Calculated properties

Compound	Space group	System	Method	Result
orthorhombic TaMo2WN4	No. 38	-	DFT (r2SCAN)	volume per atom 10 Å³ per atom
monoclinic TlSbF4	No. 5	ε_biax = +2% in the (001) plane	DFT (r2SCAN)	lowest optical-branch frequency at the BZ center (negative for an imaginary mode) 42.49 cm^-1
rhombohedral Mg3AlGaO6	No. 160	-	DFT (PBEsol)	isotropic shear modulus μ (Hill approximation) 48.80 GPa; Hill-averaged Young's modulus 132.5 GPa; single-crystal elastic constant C11 226.8 GPa; single-crystal elastic constant C12 154.9 GPa; single-crystal elastic constant C13 94.93 GPa
rhombohedral LiInO2	No. 166	-	MACE-MPA-0 (machine-learned potential)	bulk modulus 94 GPa